Simulation summary

Calculations on BaZnC2O6 (R-3m) with GGA-PBEsol yield a conduction-band effective mass of 0.64 m_0.

Calculations on AgInAsCl (I212121) (+2% biaxial strain in the (001) plane) with optB88-vdW yield an energy relative to the unstrained structure of 2.391 meV/atom and an average in-plane stress (tensile positive) of 0.682 GPa.

With GFN1-xTB (tight binding), we obtain for In6P5Sb (Cm) (+1% uniaxial strain along [100], other dimensions held) an energy relative to the unstrained structure of 0.741 meV/atom and a uniaxial normal stress (compression negative) of 0.857 GPa.

Calculations on SiC (carborundum) (P3m1) (+0.75% biaxial strain in the (0001) plane) with GGA-PBE yield a unit cell dimension a of 3.118 Å, a unit cell dimension c of 12.64 Å, a density of 3.129 g/cc, an average nearest-neighbor distance ⟨d_NN⟩ of 1.902 Å, a shortest Si–X distance (X in the first shell) of 1.900 Å and a longest Si–X distance (X = first-shell neighbor) of 1.907 Å. In experiments on unstrained SiC (moissanite, P63mc), the density is 3.22 g/cm³ (single crystal).

Calculations on Ba2RuSnO6 (P4/mmm) (+1% uniaxial strain along [100]) with PET-OMat-S (machine-learned potential) yield an energy relative to the unstrained structure of 0.874 meV/atom and a uniaxial normal stress (compression negative) of 1.976 GPa.

Calculations on Rb2AgSb (Cmcm) (-0.8% biaxial strain in the (100) plane) with GGA-PBEsol (remark: doubtful) yield a hole conductivity effective mass (directional harmonic mean) of 2.515 m_0.

With r²SCAN, we obtain for V3Pb (Pm-3n) (on the lattice of V3Ge) an average DOS within approximately ±0.2 eV of the Fermi level of 1.067 states/eV per atom.

Calculations on Ge2SbGaTe5 (P3m1) (+0.8% biaxial strain in the (0001) plane) with rev-vdW-DF2 yield a strain along the (0001) plane normal of -0.924 %.